Computed values

Crystal & Symmetry & System & Functional & Remark & Result \\
\hline
amorphous In-Zn-O with In:Zn = 1:3 & - & O atom (bonded to 1 In and 2 Zn; to 2 In and 2 Zn without the defect; 3.05 Å from the defect) at an O vacancy (charge 0; the missing O was bonded to 3 In and 1 Zn; nearest metals In at 1.8 Å, In at 2.0 Å, Zn at 2.5 Å, In at 2.7 Å and In at 3.5 Å) & DFT-r2SCAN & such values missed their lab check; a learned potential made the glass; it may ionize in a larger cell & NQCC C_Q for ¹⁷O -4.29 MHz; quadrupolar asymmetry 0.89 \\
Pb2ZrTiO6 & R3m & Co on Ti's site & r2SCAN with HSE06 band edges & less sure for a partly filled d or f shell; the host's gap is unsure; this method missed its lab check & (+/0) charge transition level above the VBM 0.60 eV; (+/0) charge transition level below the CBM 3.27 eV; (0/-) charge transition level above the VBM 0.88 eV; (0/-) charge transition level below the CBM 3.00 eV; (-/2-) charge transition level above the VBM 2.02 eV; (-/2-) charge transition level below the CBM 1.86 eV \\
(0001) face of beta-Si$_3$N$_4$ bearing, per square nanometer, 6.0 F and 6.0 NH, then modified by adsorption of 1.3 HF per square nanometer & - & removal of one surface atom as NH3(g), 1.50 nm² cell & HSE06//r2SCAN+rVV10 & not checked against measurements; a rebuilt layer, which a real surface needn't reach; an upper bound & lowest removal energy found among the sites, with any ligands supplied by the surface 3.71 eV \\
amorphous InGaZnO_x (In/Ga/Zn molar ratio 3/2/1) & - & In atom (bonded to 5 O; 2.50 Å from the defect) at interstitial H (charge -1; as a hydroxyl; nearest metals In at 2.4 Å, Zn at 2.4 Å, In at 2.5 Å, Ga at 2.6 Å and In at 3.1 Å) & DFT-r2SCAN & not checked against measurements; a learned potential made the glass; metals trap two of the electrons, and in HSE06 such forms are almost never as stable as charge +1; without the cell's charged background, about 0.2 eV higher per unit of positive charge; with the core hole its sign may differ & initial-state chemical shift of the In 1s binding energy from its mean in the defect-free film 0.00 eV; In 1s binding energy shift without final-state effects, relative to the same atom in the absence of the defect 0.40 eV \\
extra H atom at an interstitial site near the amorphous ZrO$_2$/amorphous Al$_2$O$_3$ interface & - & 1.6 Å into the amorphous ZrO2 from interface 2, bonded to 1 O at charge +1, bonded to 2 Zr at charge -1 & HISS & one site in one model; shallow levels aren't counted; its depth differs with its charge & equilibrium trap charge state with E$_F$ at E$_v$ of a-ZrO$_2$ 1 e; stable charge state with the Fermi level at the conduction band minimum of a-ZrO$_2$ -1 e \\
ordered Hf$_{0.5}$Zr$_{0.5}$O$_2$ & No. 4 & Hf-site Be (Be$_{\mathrm{Hf}}$), an ordered alloy & DFT-r2SCAN & this charge state isn't settled & nearest-neighbor Be-O distance (charge state +4) 1.60 Å; off-centre displacement of the Be atom at charge +4 0.84 Å; nearest-neighbor Be-O distance (charge state +2) 1.67 Å; off-centre displacement of the Be atom at charge +2 0.73 Å; nearest-neighbor Be-O distance (charge state +1) 1.60 Å; off-centre displacement of the Be atom at charge +1 0.95 Å \\
cassiterite (tin dioxide) & - & complex formed by O-site N and O-site N (N$_{\mathrm{O}}$–N$_{\mathrm{O}}$), charge +1, spin 1/2, about C1 symmetry, nucleus: Sn with 5 O at 2.05 to 2.10 Å and 1 N at 2.17 Å, 2.95 Å from the atom with the most spin & DD-PBE0 on HSE06 geometries & this charge is never the stable one & N↑ − N↓ in the atom's Voronoi cell 0.017 electrons \\
sinoite (disilicon dinitride oxide) & - & complex formed by Si-site B and Si-site B (B$_{\mathrm{Si}}$–B$_{\mathrm{Si}}$), charge -1, spin 1/2, about C1 symmetry, nucleus: N with 2 B at 1.68 to 1.69 Å and 1 Si at 1.79 Å, with the most spin & DFT-HSE06 & - & a$_{iso}$(¹⁴N) 35.0 MHz; axial part b of the ¹⁴N hyperfine interaction (A∥ = a$_{iso}$ + 2b) 40.7 MHz; quadrupolar coupling constant C$_Q$ for nitrogen-14 4.01 MHz; η$_{EFG}$ 0.08; N↑ − N↓ in the atom's Voronoi cell 0.857 electrons; integrated s spin density inside the atomic PAW sphere 0.023 electrons \\
reaction SiH3CH3* → CH3* + SiH3* on Co/Si-terminated CoSi(100) precovered with 3.2 Me-amd per nm² & - & 1.56 nm² cell, Me-amd: N,N'-dimethylacetamidinate & harmonic transition-state theory on optB88-vdW//rev-vdW-DF2 & the same calculation in rev-vdW-DF2 missed its lab check on clean surfaces' barriers; the layer has a lower arrangement that the search missed & log10(k$_{rev}$/s⁻¹) at 300 °C, per site at unit coverages 0.3; log₁₀ of the reaction probability per gas-surface collision at 300 °C, without blocking by the layer -12.0 \\
Si–O bond cleavage in Si(OH)$_3$-OSiH$_3$ (a cluster model of SiO$_2$) by OH⁻ in aqueous solution & - & 6 further explicit waters, etchant at 1 mol/L, associative path & ωB97M-V/SMD//B3LYP-D4 & this method missed its lab check & activation free energy at 25 °C (largest rise from the reactants or any earlier minimum) 55.9 kJ mol⁻¹; log10 of the reaction rate per bond in 1/s from the Eyring equation at 25 °C with 1 M etchant 3.0; log k$_2$ (Eyring, per bond, k$_2$ in M⁻¹ s⁻¹, 25 °C, infinite dilution) 6.5 \\
bilayer of a-Al$_2$O$_3$ on top of a-In$_3$GaZn$_2$O$_8$ & - & O atom (bonded to 1 Zn at 1.90 Å and 2 In at 1.99 to 2.08 Å; 2.9 Å from the defect's centre; 1.5 Å into the amorphous In3GaZn2O8 from the interface) at an O vacancy with added 2 H (charge +4; 2.3 Å into the amorphous In3GaZn2O8 from the interface) in a stack & HSE06 ΔSCF & atoms' shifts narrowly missed their lab check; one small model of the interface; includes a wider rearrangement of the stack; an unsure alignment; the passivant doesn't stay bonded at the defect; the defect has rebonded away from its first site & defect-induced shift in the O 1s binding energy of the same atom 0.48 eV \\
antipolar Pbca phase of Hf$_{0.5}$Zr$_{0.5}$O$_2$ with Gd substituted on 12.5% of the cation sites and 3.12% of the O sites vacant for charge compensation & - & clamped to the polar phase's (111) plane at +2% biaxial strain, in its own lowest orientation, one quasi-random Hf14Zr14Gd4O62 cell & DFT (LDA) & not checked against measurements & shortest pseudocubic lattice parameter 5.072 Å; second-longest pseudocubic lattice parameter 5.124 Å; long-axis lattice parameter of the pseudocubic cell 5.227 Å \\
monoclinic hafnium oxide & No. 14 & complex formed by Hf-site Al and interstitial Li (Al$_{\mathrm{Hf}}$–Li$_{\mathrm{i}}$), charge +1, spin 1/2, about C1 symmetry, nucleus: O with 1 Al at 1.90 Å, 1 Li at 2.08 Å and 2 Hf at 2.08 to 2.17 Å, 2.63 Å from the atom with the most spin & DFT-HSE06 & - & ¹⁷O HFC principal value A$_{ii}$ (lowest in magnitude) 0.12 MHz; intermediate-magnitude principal value of the ¹⁷O hyperfine tensor 0.24 MHz; principal component of A(¹⁷O) with the largest absolute value -7.50 MHz; core-polarization contribution to the ¹⁷O isotropic hyperfine coupling constant 1.95 MHz \\
initially bare MgO(100), after replacing 5.7 O per nm² by S & - & reaction O(surface) + H2S(g) → S(surface) + H2O(g), 1.41 nm² cell & HSE06//r2SCAN+rVV10 & not checked against measurements; a rebuilt layer, which a real surface needn't reach & mean energy change of the reaction on going from zero to this coverage 0.59 eV; average reaction energy from 2.8 per nm² to this coverage 0.97 eV \\
tetragonal-phase WSi$_2$(110) / TiN(111) (N-terminated) coincidence interface containing interstitial B & - & one solute atom per 0.71 nm², matched at 4:9 surface cells, rotated by 0.2°, TiN strained by 1.2% and 0.4% & RPBE & not checked against measurements; an idealized interface, with no sites tried inside the TiN & segregation energy at the most stable site, relative to an interstitial site in bulk WSi$_2$ (negative = favourable) -2.48 eV \\
an extra Sb atom in amorphous Ti38B25N37 & - & relaxed from the largest voids, mean over sites & DFT-r2SCAN & a learned potential made the glass & Bader effective charge of Sb at its stable site, positive for electron loss -0.16 e; V$_B$(Sb), relaxed site 24.1 Å3; magnetic moment of Sb at rest 0 μB; minimum interatomic distance to Sb at its resting site 2.29 Å \\